Calculated properties

According to PET-OMAD-S (machine-learned potential), In2Al3As5 (space group R3m) has a c44 of 25.57 GPa, a polycrystalline Poisson's ratio ν (Hill average) of 0.290, a Vickers hardness HV from an empirical formula of 4.475 GPa, a longitudinal wave velocity of the polycrystalline aggregate of 4.690 km/s, a vt (polycrystal) of 2.549 km/s and an elastic Debye temperature θD of 289.8 K. At the DFT (r2SCAN) level, In3AlGa2P2As4 (space group C222, orthorhombic) shows an effective mass of electrons of 0.06 mₑ. At the vdW-DF-C09 level, the (100) surface of orthorhombic Ag3Sn (4.8 Å film) shows a work function Φ of 4.41 eV. At the DFT-PBE level, the (11-20) surface of Cu5Zn2 (space group R-3m, rhombohedral) (3.9 Å film) shows an E_surf of 1.35 J/m2.